Calculated properties

Task: estimate the r2SCAN+rVV10 result for a neutral missing Ta atom in NaBi₂TaO₆ (R3) (40-atom cell, from the pure elements) (remark: doubtful: it includes the strain energy of another functional's geometry).
Answer: formation energy E_f 14.11 eV

Task: estimate the hybrid DFT (HSE06) result for a neutral missing Lu atom in LuScZrO₅ (Cmc2₁) (32-atom cell, from the pure elements).
Answer: formation energy E_f 14.29 eV

Task: estimate the DFT (PBEsol) result for a neutral interstitial H atom in TlGeVCl₆ (P312) (27-atom cell, from the pure elements).
Answer: formation energy E_f 0.89 eV

Q: What does DFT (LDA) give for a neutral H interstitial in Zr5C3N2 (R-3m) (40-atom cell, from the pure elements) (remark: doubtful: it includes the strain energy of another functional's geometry)?
A: The formation energy E_f is 0.55 eV.

Q: What does DFT (PBEsol) give for a neutral missing C atom (next to 6 Nb) in TiNbGaC (P3̄m1) (32-atom cell, from the pure elements)?
A: The formation energy E_f is 2.97 eV.

Q: What does r2SCAN+D3(BJ)-ATM give for a neutral Nb antisite on the Zr site in ZrNbB₂ (Amm2) (28-atom cell, from the pure elements)?
A: The formation energy E_f is -0.14 eV.

Task: estimate the MS0 result for a neutral Ni interstitial in Pd₄NiAlP (P4/mmm) (28-atom cell, from the pure elements) (remark: doubtful: it includes the strain energy of another functional's geometry).
Answer: formation energy E_f 1.85 eV

Q: What does r2SCAN+rVV10 give for a neutral interstitial H atom in Sr₄Zn₃Si (Pmm2) (32-atom cell, from the pure elements) (remark: doubtful: it includes the strain energy of another functional's geometry)?
A: The formation energy E_f is -0.69 eV.

Task: estimate the DFT (PBEsol) result for a neutral Al antisite on the Ti site in TiMoAlN (P3̄m1) (32-atom cell, from the pure elements).
Answer: formation energy E_f 1.98 eV

Task: estimate the DFT (r2SCAN) result for a neutral In antisite on the Ba site (site 2 of 2) in Ba₃In₂WO₉ (P3̄m1) (45-atom cell, from the pure elements).
Answer: formation energy E_f 5.06 eV

Q: What does rVV10 give for a neutral Se interstitial in Pt₂SSe₂Te (Pm) (24-atom cell, from the pure elements)?
A: The formation energy E_f is 2.16 eV.

Q: What does r2SCAN+SOC give for a neutral Mo antisite on the Al site (next to 7 Al, 3 Cu and 2 Mo) in TaMoCuAl₈ (Cm) (33-atom cell, from the pure elements)?
A: The formation energy E_f is 0.93 eV.

Q: What does optB86b-vdW give for a neutral Au vacancy (next to 1 In and 8 Mg) in Mg3Au2In (Pmc21) (24-atom cell, from the pure elements) (remark: doubtful: it includes the strain energy of another functional's geometry)?
A: The formation energy E_f is 1.76 eV.

Task: estimate the DFT (r2SCAN) result for a neutral Se antisite on the Mg site in MgCdZnSe₃ (Cm) (36-atom cell, from the pure elements).
Answer: formation energy E_f 4.50 eV

Q: What does r2SCAN+D3(BJ) give for a neutral missing Mo atom (site 1 of 2) in Ta₃Mo₂ (P4/mmm) (40-atom cell, Ta-rich)?
A: The formation energy E_f is 3.22 eV.

Q: What does DFT (PBEsol) give for a neutral Hf interstitial in Hf₃Ge (P1) (32-atom cell, Ge-rich)?
A: The formation energy E_f is 4.53 eV.

Q: What does r2SCAN+D3(BJ)-ATM give for a neutral In antisite on the Zn site (4-fold site) in MgLa₂Zn₃In₄ (P4̄m2) (30-atom cell, from the pure elements)?
A: The formation energy E_f is -0.34 eV.

Q: What does DFT (r2SCAN) give for a neutral missing Mn atom in SrCuMnSe₃ (Cmcm) (36-atom cell, from the pure elements)?
A: The formation energy E_f is 2.66 eV.

Q: What does DFT (PBEsol) give for a neutral missing La atom in La₂Cu₃ZnAl₄ (P4̄m2) (30-atom cell, from the pure elements)?
A: The formation energy E_f is 4.15 eV.

Q: What does MACE-MPA-0 (machine-learned potential) give for a neutral missing C atom in Cs₂LiCoC₆N₆ (Fm3̄m) (32-atom cell, from the pure elements)?
A: The formation energy E_f is 2.82 eV.

Task: estimate the MACE-MPA-0+D3(BJ) (machine-learned potential) result for a neutral interstitial Li atom in pyrite-type PdN₂ (48-atom cell, Pd-rich).
Answer: formation energy E_f -0.23 eV

Q: What does MACE-MPA-0 (machine-learned potential) give for a neutral Al antisite on the Fe site in FeCoNiAl (F4̄3m) (32-atom cell, from the pure elements)?
A: The formation energy E_f is -0.95 eV.

Q: What does MACE-MPA-0 (machine-learned potential) give for a neutral missing Nb atom in Sr₃Nb₂O₇ (I4/mmm) (24-atom cell, from the pure elements)?
A: The formation energy E_f is 4.83 eV.

Task: estimate the DFT (PBEsol) result for a neutral Cu antisite on the Si site in BaCuSi₂O₆ (I4/mmm) (40-atom cell, from the pure elements) (remark: doubtful).
Answer: formation energy E_f 8.11 eV

Q: What does hybrid DFT (HSE06) give for a neutral missing Pd atom (site 5 of 5) in ZrPd₁₄In (P4/mmm) (32-atom cell, from the pure elements) (remark: doubtful: it includes the strain energy of another functional's geometry)?
A: The formation energy E_f is 1.45 eV.

Task: estimate the DFT (PBEsol) result for a neutral missing Ni atom in KNa₂NiO₂ (I4/mmm) (30-atom cell, from the pure elements).
Answer: formation energy E_f 1.00 eV

Q: What does DFT (PBEsol) give for a neutral Ir antisite on the Cu site in IrNiCu₂Al₄ (Cmm2) (32-atom cell, from the pure elements)?
A: The formation energy E_f is -1.28 eV.

Q: What does rVV10 give for a neutral S vacancy (site 3 of 3) in Pb4SnS5 (C2/m) (30-atom cell, from the pure elements)?
A: The formation energy E_f is 2.41 eV.

Q: What does DFT (r2SCAN) give for a neutral missing Te atom (next to 3 Mg and 1 Zn) in MgCdZn₂Te₄ (R3m) (32-atom cell, from the pure elements)?
A: The formation energy E_f is 3.81 eV.

Task: estimate the r2SCAN+D4 result for a neutral missing Sb atom (site 1 of 4) in In₂AlPSb₂ (Cm) (36-atom cell, from the pure elements).
Answer: formation energy E_f 2.34 eV

Task: estimate the DFT (PBEsol) result for a neutral Te vacancy (site 1 of 4) in CdZn3Te4 (R3m) (32-atom cell, from the pure elements).
Answer: formation energy E_f 2.82 eV

Q: What does DFT (r2SCAN) give for a neutral O vacancy (next to 1 Mg and 1 Ta) in Ba3MgTaNbO9 (P3m1) (30-atom cell, from the pure elements)?
A: The formation energy E_f is 6.82 eV.